DFT results

When a Mg_Ga center in IGZO (ZnInGaO4) (R3m) (modeled as ordered, charge state q = -1) is calculated with PBEsol, the Mg–O distance to the 3 nearest O neighbors is 1.99 Å, the harmonic magnesium–oxygen stretch constant for the 3 closest oxygen atoms is 5.0 eV/Å², the Mg–O distance (4th nearest O atom) is 2.03 Å, the spring constant along the line from magnesium to the 4th closest oxygen atom is 3.8 eV/Å², the Mg–O distance (5th nearest O atom) is 2.05 Å and the spring constant along the line from magnesium to the 5th closest oxygen atom is 3.2 eV/Å².
When a Mg_i center in α-aluminum(III) oxide (R-3c) (in the q = +2 charge state) is calculated with HSE06, the Mg–O distance to the 6 nearest O neighbors is 1.94 Å, the harmonic magnesium–oxygen stretch constant for the 6 closest oxygen atoms is 6.5 eV/Å², the Mg–Al distance to the 2 nearest Al neighbors is 2.28 Å and the harmonic magnesium–aluminum stretch constant for the 2 closest aluminum atoms is 10.8 eV/Å².
When a Mg_Zr center in monoclinic zirconium(IV) oxide (in the q = -2 charge state) is calculated with PBEsol, the Mg–O distance (4th nearest O atom) is 2.19 Å, the spring constant along the line from magnesium to the 4th closest oxygen atom is -0.1 eV/Å², the Mg–O distance (5th nearest O atom) is 2.25 Å, the spring constant along the line from magnesium to the 5th closest oxygen atom is -0.6 eV/Å², the Mg–O distance (6th nearest O atom) is 2.25 Å and the spring constant along the line from magnesium to the 6th closest oxygen atom is -0.9 eV/Å².
When a Mg_Be center in wurtzite beryllium monoxide (in the q = -2 charge state) is calculated with r²SCAN, the Mg–O distance to the 2 nearest O neighbors is 1.86 Å, the harmonic magnesium–oxygen stretch constant for the 2 closest oxygen atoms is 12.7 eV/Å², the Mg–O distance (3rd nearest O atom) is 1.89 Å, the Mg–O stretching force constant for the 3rd nearest O atom is 10.0 eV/Å², the Mg–O distance (4th nearest O atom) is 1.92 Å and the spring constant along the line from magnesium to the 4th closest oxygen atom is 8.4 eV/Å².
When Mg on Hf's site in monoclinic HfO2 (P21/c) (charge -2) is calculated with HSE06, the Mg–O distance (7th nearest O atom) is 2.48 Å and the spring constant along the line from magnesium to the 7th closest oxygen atom is -1.7 eV/Å².